Simulation summary

r2SCAN gives rhombohedral CrTi2NbN4 (R3m) a N(E) within ~0.4 eV of EF of 0.388 states/eV per atom, a spin polarisation of the electronic states near the Fermi level of 2.06 % and a maximum local spin moment of 2.431 μB.

HSE06 predicts that Ir substituting for Ga in Ti2GaC MAX phase (P63/mmc) (1 in 8) has a N(E) within ~0.4 eV of EF of 0.375 states/eV per atom.

optB88-vdW gives vanadium replacing niobium in trigonal TaNbC (P3m1) (11.1% V substitution) a N(E) within ~0.4 eV of EF of 0.397 states/eV per atom.

PBEsol gives a neutral Nb vacancy (site 4 of 5) in TaNb14Rh (P4/mmm) (32-atom cell) a N(E) within ~0.4 eV of EF of 1.021 states/eV per atom.

OFR2 gives NiPd5InSn (Amm2) a N(E) within ~0.4 eV of EF of 0.736 states/eV per atom.

r2SCAN gives the neutral arsenic self-interstitial in tetragonal ZnMnAsO (P4mm) (simulation box of 32 atoms) (remark: doubtful) a N(E) within ~0.4 eV of EF of 0.266 states/eV per atom.

LDA predicts that tetragonal MnPd14Cu (P4/mmm) has a N(E) within ~0.4 eV of EF of 1.429 states/eV per atom, a spin polarisation of the electronic states near the Fermi level of 5.73 % and a maximum local spin moment of 3.967 μB.

BEEF-vdW predicts that Sr2ScZrO6 (C2/m) has a N(E) within ~0.4 eV of EF of 0.893 states/eV per atom.

N12-SX predicts that monoclinic Hf5FeSb2 (C2/c) has a N(E) within ~0.4 eV of EF of 0.616 states/eV per atom.

LDA predicts that tetragonal CrPdAu2 (P4/mmm) has a N(E) within ~0.4 eV of EF of 0.695 states/eV per atom, a spin polarisation of the electronic states near the Fermi level of 79.10 % and a maximum local spin moment of 3.538 μB.

r2SCAN gives calcium replacing magnesium in cubic MgRhPdZn (F-43m) (1 out of 8) a N(E) within ~0.4 eV of EF of 0.291 states/eV per atom.

PBEsol+SOC gives La2PuB6C3 (R-3m) (remark: not the ground state) a N(E) within ~0.4 eV of EF of 0.560 states/eV per atom, a maximum local spin moment of 4.436 μB, a maximum absolute local orbital moment of 2.413 μB and an E_mix (ref. PuB2C and LaB2C, both R-3m) of 70.40 meV atom⁻¹.

PBEsol predicts that a neutral Te vacancy (5-fold site) in YTe2 (P4/nmm) (24-atom cell) has a N(E) within ~0.4 eV of EF of 0.343 states/eV per atom.

r2SCAN predicts that potassium replacing lanthanum (next to 8 Co, 6 Ge, 4 La and 4 P) in tetragonal La2Co4Ge3P (P4mm) (1 out of 6) (remark: doubtful) has a N(E) within ~0.4 eV of EF of 0.598 states/eV per atom, a spin polarisation of the electronic states near the Fermi level of 8.76 %, a net μ_spin per cell of 6.511 μB and a maximum local spin moment of 1.029 μB.

HSE12 predicts that a neutral In vacancy in Sc3Pt4In (R-3m) (32-atom cell) has a N(E) within ~0.4 eV of EF of 0.394 states/eV per atom.

r2SCAN gives Sn substituting for In in MgZr4InC2 (P-6m2) (1 in 4) a N(E) within ~0.4 eV of EF of 0.494 states/eV per atom.

MS0 predicts that silicon replacing indium in cubic HfPdAgIn (F-43m) (1 out of 8) has a N(E) within ~0.4 eV of EF of 0.355 states/eV per atom.

TM predicts that oxygen replacing phosphorus (6-fold site) in hexagonal MgFe6P4 (P-6m2) (1 out of 12) (remark: doubtful: the cells may be in different spin or electronic states, so their differences needn't come from the stated change) has a N(E) within ~0.4 eV of EF of 0.746 states/eV per atom, a net μ_spin per cell of 21 μB and a maximum local spin moment of 2.317 μB.

r2SCAN predicts that gallium replacing zinc in hexagonal SrZn2 (P6/mmm) (1 out of 24) has a N(E) within ~0.4 eV of EF of 0.657 states/eV per atom.

mBEEF predicts that monoclinic LaY2Ni4Zn2 (C2/m) has a N(E) within ~0.4 eV of EF of 0.658 states/eV per atom.

PBEsol predicts that the neutral niobium self-interstitial in orthorhombic NaBaNb2O6 (Cmmm) (simulation box of 30 atoms) has a N(E) within ~0.4 eV of EF of 0.257 states/eV per atom.

HSE06 predicts that a neutral aluminum-on-titanium antisite defect in hexagonal Zr2TiAl3 (P63/mmc) (simulation box of 36 atoms) has a N(E) within ~0.4 eV of EF of 0.520 states/eV per atom.

vdW-DF predicts that trigonal Hf2Nb4CN5 (P3m1) has a N(E) within ~0.4 eV of EF of 0.322 states/eV per atom.

BEEF-vdW gives triclinic LaScPt2O8 (P-1) a N(E) within ~0.4 eV of EF of 0.535 states/eV per atom.